DFT results

1. monoclinic HfO$_2$ (101) twin boundary, Si on Hf site, replacing Hf 1.6 Å from the boundary plane, charge state of 0, 0.82 nm² of boundary per solute: DFT-r2SCAN (remark: not checked against measurements) energy change on moving the solute from a substitutional site in bulk HfO$_2$ to the segregation site -1.15 eV